{"compound": "interstitial B in amorphous W2N", "system": "optimized from starting points in the largest free-volume pockets, avg. over sites", "method": "DFT (r2SCAN)", "remark": "this method missed its lab check; a learned potential made the glass; the glass settled further at some sites; other atoms move most in some hops; some hops don't start from their lowest state; a lower path may be missing; single hops understate the barrier to diffusion", "smallest single-jump activation barrier [eV]": 1.14, "solution energy at the saddle point of the lowest-barrier hop, relative to bulk B [eV]": 1.34}
{"compound": "CH2C(C)O/Rh(211)", "method": "r2SCAN+rVV10//rev-vdW-DF2", "remark": "the same calculation in rev-vdW-DF2 missed its lab check; the slab's lower magnetic state isn't used", "formation energy relative to CH4(g), H2O(g) and H2(g) [eV]": 3.00}